When Gd2Cu2O2TeSe [P4mm] is calculated with DFT-HSE06, the calculated E_g is 1.99 eV.

We ran DFT-r2SCAN on MgZrNi2 [Fm-3m] and found that its formation energy is -0.31 eV atom⁻¹.

When KDySiS4 [P21] is calculated with DFT-r2SCAN, the ⟨q_Bader⟩(K) is 0.86 e, the ⟨q_Bader⟩(Dy) is 2.00 e, the ⟨q_Bader⟩(Si) is 2.72 e and the ⟨q_Bader⟩(S) is -1.39 e.

We ran r²SCAN+rVV10 shifted to the HSE06 gap on NiAu2(CN)8·8H2O [P-1] and found that its static refractive index n(0) is 1.61, its high-frequency dielectric constant is 2.58, its refractive index at 589 nm is 1.62, its optical birefringence (λ → ∞) is 0.197, its birefringence at 589 nm is 0.208 and its Abbe's number is 49.